Formula, Case, Theory, Remark, Result
a-Si3N4 with an areal density of 4.3 per nm² for NH2 and 4.3 per nm² for NH, "pivalic acid adsorbed, in-plane cell area 1.16 nm²", transition-state theory on r²SCAN+rVV10, not checked against measurements; one patch of a glass that a learned potential made; the slab has a lower form, Arrhenius activation energy of molecular desorption (250 °C) 1.01 eV; log10 of the prefactor of molecular desorption in s⁻¹ (250 °C) 17.9; log10 of the rate constant of molecular desorption in s⁻¹ (150 °C) 5.8; log10 of the rate constant of molecular desorption in s⁻¹ (250 °C) 8.1; log10 of the rate constant of molecular desorption in s⁻¹ (350 °C) 9.7; log10 of the rate constant of molecular desorption in s⁻¹ (450 °C) 10.8
bare W(110), "bis(tert-butylimido)bis(dimethylamido)molybdenum adsorbed on a full inhibitor layer of bis(dimethylamino)dimethylsilane (bound by SiMe2(NMe2)2 → SiC4H12N* + C2H6N*; 1.3 per nm²), less one molecule per cell,, 1.48 nm² cell", transition-state theory on rev-vdW-DF2//r²SCAN+rVV10, not checked against measurements; with estimated vibrations, Arrhenius activation energy of molecular desorption (250 °C) 0.81 eV; log10 of the rate constant of molecular desorption in s⁻¹ (150 °C) 10.0; log10 of the rate constant of molecular desorption in s⁻¹ (250 °C) 11.9
"amorphous Si2N2O surface model with NH2, OH and NH groups at respective areal densities of 1.7, 3.4 and 3.4 nm⁻²", "tetrakis(dimethylamido)hafnium adsorbed, in-plane cell area 1.18 nm²", transition-state theory on ωB97M-V//r²SCAN+rVV10, not checked against measurements; crowded by its periodic images; one patch of a glass that a learned potential made; the adsorbed molecule has a nearly broken bond; the slab has a lower form, Arrhenius activation energy of molecular desorption (250 °C) 1.56 eV; log10 of the rate constant of molecular desorption in s⁻¹ (150 °C) 5.8; log10 of the rate constant of molecular desorption in s⁻¹ (250 °C) 9.4; log10 of the rate constant of molecular desorption in s⁻¹ (350 °C) 11.8
Mo(110) (clean surface), "tricarbonyl(cycloheptatriene)molybdenum adsorbed on a full inhibitor layer of acetylacetone (enol) (bound by Hacac → C5H7O2* + ½ H2; 3.3 per nm²), in-plane cell area 1.54 nm²", transition-state theory on optB88-vdW//r²SCAN+rVV10, not checked against measurements; with estimated vibrations, Arrhenius activation energy of molecular desorption (250 °C) 0.70 eV; log10 of the rate constant of molecular desorption in s⁻¹ (150 °C) 9.6; log10 of the rate constant of molecular desorption in s⁻¹ (250 °C) 11.2; log10 of the rate constant of molecular desorption in s⁻¹ (350 °C) 12.3
amorphous SiO2 with 4.1×10¹⁴ OH/cm², "(1-ethyl-1,4-cyclohexadiene)(ethylbenzene)ruthenium adsorbed on a full inhibitor layer of acetic acid (bound by AcOH + OH* → C2H3O2* + H2O; 3.4 per nm²), less one molecule per cell,, in-plane cell area 1.45 nm²", transition-state theory on r²SCAN+rVV10, not checked against measurements; crowded by its periodic images; one patch of a glass that a learned potential made; the slab has a lower form; with estimated vibrations, Arrhenius activation energy of molecular desorption (250 °C) 0.69 eV; log10 of the prefactor of molecular desorption in s⁻¹ (250 °C) 19.1; log10 of the rate constant of molecular desorption in s⁻¹ (150 °C) 10.8; log10 of the rate constant of molecular desorption in s⁻¹ (250 °C) 12.4
Ru(0001) (clean surface), "methoxo(methyl)bis(methylcyclopentadienyl)hafnium adsorbed on a full inhibitor layer of pyridine (bound by pyridine → pyridine*; 2.5 per nm²), in-plane cell area 1.57 nm²", transition-state theory on rev-vdW-DF2//r²SCAN+rVV10, not checked against measurements; with estimated vibrations, Arrhenius activation energy of molecular desorption (250 °C) 0.64 eV; log10 of the rate constant of molecular desorption in s⁻¹ (150 °C) 11.1; log10 of the rate constant of molecular desorption in s⁻¹ (250 °C) 12.6
amorphous Al2O3 with 7.2 OH per nm², "MoO2Cl2 adsorbed on a full inhibitor layer of pyrrole (bound by pyrrole + OH* → C4H4N* + H2O; 2.7 per nm²), less one molecule per cell,, 1.11 nm² cell", transition-state theory on rev-vdW-DF2//r²SCAN+rVV10, not checked against measurements; one patch of a glass that a learned potential made; the slab has a lower form; with estimated vibrations, Arrhenius activation energy of molecular desorption (400 °C) 0.94 eV; log10 of the rate constant of molecular desorption in s⁻¹ (250 °C) 8.2; log10 of the rate constant of molecular desorption in s⁻¹ (400 °C) 10.3; log10 of the rate constant of molecular desorption in s⁻¹ (550 °C) 11.5
amorphous HfO2 with 6.7 OH per nm², "HfCl4 adsorbed on a full inhibitor layer of butylphosphonic acid (bound by BuPO3H2 + OH* → PC4H10O3* + H2O; 3.3 per nm²), less one molecule per cell,, 1.19 nm² cell", transition-state theory on optB88-vdW//r²SCAN+rVV10, not checked against measurements; one patch of a glass that a learned potential made; with estimated vibrations, Arrhenius activation energy of molecular desorption (250 °C) 1.81 eV; log10 of the rate constant of molecular desorption in s⁻¹ (150 °C) -3.4; log10 of the rate constant of molecular desorption in s⁻¹ (250 °C) 0.8; log10 of the rate constant of molecular desorption in s⁻¹ (350 °C) 3.6
clean TiN(100), "(1-ethyl-1,4-cyclohexadiene)(ethylbenzene)ruthenium adsorbed on a full inhibitor layer of acetic acid (bound by AcOH → C2H3O2* + ½ H2; 5.6 per nm²), less one molecule per cell,, in-plane cell area 1.78 nm²", transition-state theory on rev-vdW-DF2//r²SCAN+rVV10, not checked against measurements; with estimated vibrations, Arrhenius activation energy of molecular desorption (250 °C) 0.77 eV; log10 of the rate constant of molecular desorption in s⁻¹ (150 °C) 9.8; log10 of the rate constant of molecular desorption in s⁻¹ (250 °C) 11.6; log10 of the rate constant of molecular desorption in s⁻¹ (350 °C) 12.8
Cu(111) (clean surface), "bis(ethylcyclopentadienyl)ruthenium adsorbed on a full inhibitor layer of CF3COOH (bound by CF3COOH → C2O2F3* + ½ H2; 6.1 per nm²), less one molecule per cell,, in-plane cell area 1.48 nm²", transition-state theory on r²SCAN+rVV10, "not checked against measurements; the adsorbed precursor is ionized, so this holds only at about one per cell; with estimated vibrations", Arrhenius activation energy of molecular desorption (250 °C) 1.00 eV; log10 of the prefactor of molecular desorption in s⁻¹ (250 °C) 18.2; log10 of the rate constant of molecular desorption in s⁻¹ (150 °C) 6.4; log10 of the rate constant of molecular desorption in s⁻¹ (250 °C) 8.6; log10 of the rate constant of molecular desorption in s⁻¹ (350 °C) 10.2
bare Pt(111), "tricarbonyl(trimethylenemethane)ruthenium adsorbed on a full inhibitor layer of (dimethylamino)trimethylsilane (bound by SiMe3(NMe2) → SiC5H14N* + ½ H2; 1.8 per nm²), less one molecule per cell,, 1.67 nm² cell", transition-state theory on r²SCAN+rVV10, not checked against measurements; with estimated vibrations, Arrhenius activation energy of molecular desorption (250 °C) 4.08 eV; log10 of the prefactor of molecular desorption in s⁻¹ (250 °C) 18.9; log10 of the rate constant of molecular desorption in s⁻¹ (150 °C) -29.7; log10 of the rate constant of molecular desorption in s⁻¹ (250 °C) -20.4; log10 of the rate constant of molecular desorption in s⁻¹ (350 °C) -14.1
"unpassivated (010)-oriented NiSi (Pnma axes, with b the smallest lattice constant)", "HfCl4 adsorbed on a full inhibitor layer of aniline (bound by aniline → C6H6N* + H*; 2.7 per nm²), in-plane cell area 1.13 nm²", transition-state theory on rev-vdW-DF2//r²SCAN+rVV10, not checked against measurements; the slab has a lower form; with estimated vibrations, Arrhenius activation energy of molecular desorption (250 °C) 0.92 eV; log10 of the rate constant of molecular desorption in s⁻¹ (150 °C) 7.0; log10 of the rate constant of molecular desorption in s⁻¹ (250 °C) 9.1; log10 of the rate constant of molecular desorption in s⁻¹ (350 °C) 10.6
"Cu2O(100) model of the Cu native oxide, with 5.6 bridging OH sites per nm²", "MoCl5 adsorbed on a full inhibitor layer of acetic acid (bound by AcOH + OH* → C2H3O2* + H2O; 5.6 per nm²), less one molecule per cell,, in-plane cell area 1.43 nm²", transition-state theory on optB88-vdW//r²SCAN+rVV10, not checked against measurements; with estimated vibrations, Arrhenius activation energy of molecular desorption (400 °C) 1.06 eV; log10 of the rate constant of molecular desorption in s⁻¹ (250 °C) 7.5; log10 of the rate constant of molecular desorption in s⁻¹ (400 °C) 9.8; log10 of the rate constant of molecular desorption in s⁻¹ (550 °C) 11.2